## LaZrSn (I4/mmm), (001) surface
PET-MAD results
MLIP molecular adsorption energy of NH₃ (MLIP-relaxed structures): -0.56 eV

## NdMgSnSb (P4/nmm, #129), (1 0 2) surface
PET-MAD results
MLIP molecular adsorption energy of NH₃ (MLIP-relaxed structures): -1.25 eV

## LaZrAs (I4/mmm, #139), (0 0 1) surface
PET-MAD results
MLIP molecular adsorption energy of NH₃ (MLIP-relaxed structures): -0.65 eV

## LiCo₂Ge (Fm-3m, #225), (1 1 0) surface
PET-MAD results
MLIP molecular adsorption energy of NH₃ (MLIP-relaxed structures): -0.55 eV